## 4H-silicon carbide, Ge-for-Si substitution paired with a vacant C site (Ge_Si–Va_C), energetically preferred configuration in each charge state
DD-r²SCAN results
remark: not checked against measurements
lowest principal value of the elastic dipole tensor for q = +2, EF = E_VBM (positive = expansive): -1.1 eV
elastic dipole P_mid (intermediate eigenvalue, positive for outward expansion of the crystal), charge +2, EF = VBM: 3.2 eV
largest eigenvalue of the defect force-dipole tensor at charge +2, with the Fermi level at the valence band edge (positive when the defect expands the lattice): 6.4 eV

## amorphous In-Ga oxide (In:Ga = 1:2), O atom (bonded to 1 In and 2 Ga; 3.50 Å from the defect) at interstitial H (charge +1; as a hydroxyl; nearest metals Ga at 2.3 Å, Ga at 2.4 Å, In at 2.5 Å, Ga at 3.0 Å and In at 3.0 Å)
DFT (r2SCAN) results
remark: not checked against measurements; a learned potential made the glass; without the cell's charged background, about 0.2 eV higher per unit of positive charge; with the core hole its sign may differ
ΔEB(O 1s, initial state) with respect to the pristine-film O average: 0.31 eV
O 1s BE shift (initial state only, same atom, defective minus pristine): -0.01 eV

## otherwise hydrogen-terminated Si(110) surface, band of the umbrella of GeH3 bonded to Si (2 modes per cell) at the reacting site after the step Ge2H6(g) → GeH3* + GeH3* (at two top atoms that face each other across a trough (bare Si and bare Si)), 1.3 nm² surface cell
DFT-PBEsol results
remark: not checked against measurements; the product may have lower forms; rough, from few k-points
IIR per cell (in-plane, x + y): 200 km/mol

## β-Si3N4 in P63/m, Hf on Si's site next to Hf on Si's site, in its lowest form at each charge
hybrid DFT (HSE06) results
remark: it may have changed its form; not checked against measurements
formation enthalpy change ΔHf of the defect (q = -2, EF = E_VBM) at +1.5% hydrostatic volumetric strain: -580 meV
formation enthalpy change of the defect in charge state -2 with +2% equibiaxial strain in the (001) plane, Fermi energy at the valence-band edge: -1042 meV

## wurtzite AlN with Ca on 4.17% of the cation sites and Sn on 4.17% of the cation sites, stress-free, one quasi-random Al44Ca2Sn2N48 cell, uniform polarization reversal through the layered hexagonal structure
DFT (r2SCAN) results
remark: not checked against measurements
switching barrier Eb: 245.2 meV per formula unit
E_reversed − E_initial (dopants fixed in place): 3.9 meV per formula unit
spontaneous polarization Ps (half the switched charge along c): 130.6 μC cm⁻²

## Ni2Si in Pnma, Fe migration by the interstitial mechanism, axes b < a < c
PBEsol on r²SCAN geometries results
remark: not checked against measurements
diffusion barrier along [010]: 0.89 eV
migration barrier within the (001) plane: 0.90 eV
3D migration barrier: 0.98 eV
highest saddle-point energy along the Fe diffusion path relative to bulk Fe: 4.27 eV
energy of the true interstitial relative to the lowest-energy configuration, in which it occupies a host site: 0.36 eV
interstitial migration energy Em along a path that never takes a substitutional site: 1.34 eV

## amorphous 3:2:1 indium-gallium-zinc oxide, In atom (bonded to 5 O at 2.06 to 2.27 Å), melt-quench model no. 8, without defects
LAK on r²SCAN geometries results
remark: such values missed their lab check, which had only other elements; a learned potential made the glass
indium-115 quadrupolar coupling C_Q: 374 MHz

## amorphous As2Se3, one CH4 molecule, at one cell's lowest site, centred 2.57 Å from the nearest atom of the undisturbed glass, closest contact H to Se 2.80 Å, at rest
r²SCAN+rVV10 results
remark: a learned potential made the glass
harmonic vibrational frequency of the guest's highest mode with the glass atoms frozen: 3130 cm-1
2nd largest harmonic wavenumber of the guest species with the host immobilized: 3120 cm-1
3rd highest guest harmonic frequency in the frozen-host approximation: 3100 cm-1
4th highest harmonic eigenfrequency of the guest with the glass immobilised: 2980 cm-1
5th highest harmonic eigenfrequency of the guest with the glass immobilised: 1520 cm-1
6th highest harmonic eigenfrequency of the guest with the glass immobilised: 1510 cm-1

## single Hf adatom at an A step (with a square microfacet) of Ru(0001)
DFT-PBEsol results
remark: the same calculation in r2SCAN+rVV10 missed its lab check on metal adatoms
adsorption energy at the step foot, relative to the free atom (negative = bound): -8.824 eV

## amorphous 1:2:1 indium-gallium-zinc oxide, Ga atom (bonded to 5 O; 2.77 Å from the defect) (the higher in coupling of 2 such) at interstitial H (charge +1; as a hydroxyl; nearest metals Ga at 2.3 Å, In at 2.6 Å, Ga at 2.8 Å, Ga at 2.8 Å and Ga at 2.9 Å)
DFT (r2SCAN) results
remark: such values missed their lab check; a learned potential made the glass
⁷¹Ga NMR quadrupolar coupling parameter C_Q: -20.1 MHz
ηQ: 0.64

## non-crystalline Ga-Zn oxide of metal composition Ga:Zn = 1:2, Zn atom (bonded to 5 O at 1.97 to 2.34 Å), melt-quench model no. 4, without defects
r²SCAN with semicore states results
remark: such values missed their lab check; a learned potential made the glass
⁶⁷Zn quadrupole coupling C_Q (eQV_zz/h): 11.3 MHz

## cobalt monosilicide (CoSi) in P2_13, B20 structure, (001)[100] shear, other stresses relaxed
RPBE results
shear force per unit deformed area at 1.4% shear strain: 1.62 GPa
shear force per unit deformed area at 3.5% shear strain: 4.03 GPa
shear force per unit deformed area at 7% shear strain: 7.88 GPa
shear force per unit deformed area at 10.5% shear strain: 11.3 GPa
shear force per unit deformed area at 14% shear strain: 14.2 GPa
shear force per unit deformed area at 17.5% shear strain: 15.9 GPa

## cubic diamond (carbon), substitutional Ba (Ba_C), N_defect = 1e20 cm^-3, charge state -2, free-carrier scattering omitted
PBEsol (partly with r²SCAN force constants) + T-matrix and Boltzmann transport results
remark: the same calculation in r2SCAN missed its lab check on dopants that give free carriers; from a small supercell, whose images affect the defect strongly
avg. phonon-defect relaxation rate 1/τ_def (f = 4 THz): 220 ns⁻¹
avg. phonon-defect relaxation rate 1/τ_def (f = 6 THz): 93 ns⁻¹
avg. phonon-defect relaxation rate 1/τ_def (f = 8 THz): 48 ns⁻¹
avg. phonon-defect relaxation rate 1/τ_def (f = 12 THz): 68 ns⁻¹
avg. phonon-defect relaxation rate 1/τ_def (f = 16 THz): 150 ns⁻¹
avg. phonon-defect relaxation rate 1/τ_def (f = 24 THz): 180 ns⁻¹

## Si–O bond cleavage in SiF3-OSi(OH)3 (a cluster model of SiO2) by H3PO4 in aqueous solution, 6 additional explicit water molecules, 1 M etchant, associative mechanism
ωB97M-V/SMD//B3LYP-D4 results
remark: this method missed its lab check
electronic energy of the fourth transition state relative to the separated reactants (Si-O breaks and H transfer): -38.8 kJ/mol
relative electronic energy of the product complex (separated reactants set to zero): -62.1 kJ/mol

## hydroxyl-covered monoclinic ZrO2(-111) with a bridging OH density of 4.5 × 10¹⁴ cm⁻², O atom (bonded to H and P; donating an H bond to O; one of 2 alike) of intact adsorbed BuPO3H2, areal coverage of 0.75 per square nanometer
r²SCAN on r²SCAN+rVV10 geometries results
remark: at best metastable, as a reacted form is lower
ground-state QTAIM charge of O: -1.49 e
Bader charge on core-ionised O, counting the hole's positive charge: -0.85 e
increase in the adsorbate's Bader electron population with the core hole (an overestimate of the charge transfer): 0.16

## amorphous Ta2O5 surface with OH at an areal density of 4.7 nm⁻², surface O atom (bonded to 2 Ta, and to Al of the adsorbate; 2.2 Å below the adsorbate-free surface's top heavy atom) beside the adsorbed product of the step O-H* + O-AlMeCl* → (O)2AlCl* + CH4 (earlier: AlMe2Cl monomer binds at O-H and loses Me as CH4), areal coverage of 0.79 per square nanometer
r²SCAN on r²SCAN+rVV10 geometries results
remark: one small patch, and a learned potential made the glass; the surface is metastable, as it has a lower form; the product may have lower forms
ground-state QTAIM charge of O: -1.41 e
Bader charge on core-ionised O, counting the hole's positive charge: -0.85 e